First-principles data

## Au4In3Sb in I4/mmm
r2SCAN results
theoretical VBM–CBM gap: 0.00 eV

## HfTaRu2O8 in C2/m
PBEsol results
net magnetic moment μ: 0.10 μ_B/atom

## TiIrRhIn in I-4m2
r2SCAN results
density: 12.20 g/cm^3
nearest-neighbor distance averaged over all atoms: 2.741 Å
unit cell dimension a: 4.219 Å
c-axis length: 7.004 Å
mean bond length between the In site and its 12 nearest neighbours: 2.822 Å

## Mg7FeO8 in P4/mmm
OFR2 results
theoretical VBM–CBM gap: 0.00 eV

## MgCd6S7 in R3m, +0.75% biaxial strain in the (0001) plane
HSE06 results
lattice strain perpendicular to the (0001) planes: -0.655 %

## Ba2IrRhSb2F2 in P-4m2
vdW-DF-cx results
remark: doubtful: it includes the strain energy of another functional's geometry
enthalpy of formation: -1.86 eV per atom

## Zn2GePbAs4 in I-42m
HSE06 results
theoretical VBM–CBM gap: 0.00 eV

## Mg4Hg3S6Se in R3m
r2SCAN results
average volume per atom: 24.6 Å³ per atom

## Mg2V2O7 in P-1, +1.5% biaxial strain in the (001) plane
r2SCAN results
remark: doubtful
m_h* (harmonic average over directions): 2.664 m0

## Li3AcAs2 in P-3m1
SevenNet-l3i5 (machine-learned potential) results
remark: without LO-TO splitting
highest Γ-point phonon frequency: 316 cm⁻¹

## AgF2H in R-3m
HSE06 results
theoretical minimum direct band gap: 3.553 eV

## K3SbO4 in P-43n, -4.5% biaxial strain in the (001) plane, other dimensions held
PBEsol results
CBM effective mass: 0.49 m0

## Ti8Co7Ir in I4/mmm, at 12 GPa
r2SCAN results
D(E) averaged from about 0.4 eV below to about 0.4 eV above E_F: 0.645 states/eV per atom
spin polarisation near the Fermi level: 65.41 %
maximum site-projected spin moment: 1.387 Bohr magnetons

## CdZn3SiO6 in R3m
evGW0@r2SCAN results
theoretical VBM–CBM gap: 1.71 eV

## NbRu5CuAl5 in I-4m2
PBEsol results
average volume per atom: 13.5 Å³ per atom

## SrMg2NiF8 in P2/m, spins up-up-down
LDA results
net magnetic moment μ: 0.06 μ_B/atom

## YCuP2Te6 in P-31c, on the lattice of YCuP2Se6
rev-vdW-DF2 results
D(E) averaged from about 0.4 eV below to about 0.4 eV above E_F: 0.430 states/eV per atom

## Sc3CuSiS7 in P63, +1.12% shear strain between [1-100] and [11-20]
r2SCAN results
theoretical minimum direct band gap: 1.898 eV

## PbTaNbV2O11 in R3m, +2% biaxial strain in the (0001) plane, other dimensions held
PBEsol results
CBM effective mass: 0.92 m0

## NaRb2Ag3BiSb in R3m
PET-OMat-S (machine-learned potential) results
single-crystal elastic constant C44: 2.18 GPa
Poisson's ratio (Voigt–Reuss–Hill average): 0.356
longitudinal wave speed c_L in a polycrystal: 1.523 km s⁻¹
transverse elastic wave velocity in the polycrystal: 0.720 km s⁻¹
Debye temperature derived from elastic moduli: 72.82 K

## Rb2LaYTe4 in P2/m
r2SCAN results
m_h* (harmonic average over directions): 0.448 m0
Voigt–Reuss–Hill shear modulus: 16.74 GPa
E_Hill: 41.83 GPa
Poisson's ratio (Voigt–Reuss–Hill average): 0.249
longitudinal wave speed c_L in a polycrystal: 3.241 km s⁻¹

## Li4FeP2 in Immm
LDA results
remark: without LO-TO splitting
highest Γ-point phonon frequency: 476 cm⁻¹

## Zr2CoNiSb2 in P-4m2
r2SCAN results
bulk elastic modulus: 139 GPa

## Ga5Al3Te3Se5 in P3m1, +2.4% shear strain between [11-20] and [1-100]
PBEsol+D3(BJ) results
theoretical VBM–CBM gap: 0.38 eV

## Zr2C in P-3m1, on the lattice of Ti2C
WC results
D(E) averaged from about 0.2 eV below to about 0.2 eV above E_F: 0.718 states/eV per atom
mean Fermi speed: 3.803 10⁵ m/s

## In4Al3P6Sb in R3m
vdW-DF2 results
single-crystal elastic constant C44: 27.96 GPa
Poisson's ratio (Voigt–Reuss–Hill average): 0.248
empirical Vickers hardness estimate: 4.701 GPa
longitudinal wave speed c_L in a polycrystal: 4.983 km s⁻¹
transverse elastic wave velocity in the polycrystal: 2.884 km s⁻¹
Debye temperature derived from elastic moduli: 318.2 K

## C26H26Br2N2Te3 in P-1
MS0 results
CBM effective mass: 1.90 m0

## TaMo2O8 in P-3m1
LDA results
D(E) averaged from about 0.4 eV below to about 0.4 eV above E_F: 0.279 states/eV per atom

## K2GeI6 in I4/m
SevenNet-l3i5 (machine-learned potential) results
lowest optical phonon frequency at Γ (imaginary shown as negative): 15.69 cm⁻¹

## HfSnS2Te2 in Imma, +1.2% biaxial strain in the (001) plane
rev-vdW-DF2 results
D(E) averaged from about 0.4 eV below to about 0.4 eV above E_F: 0.368 states/eV per atom
E_strain: 1.246 meV atom⁻¹
mean in-plane stress (negative in compression): 0.578 GPa

## Ti2Ir2Co2CdGa in P-4m2
r2SCAN+rVV10 results
remark: doubtful: the run may have ended in a false, metastable or unconverged electronic or spin state
enthalpy of formation: -0.45 eV per atom

## C3H12AlN in R3m
LDA results
theoretical minimum direct band gap: 5.148 eV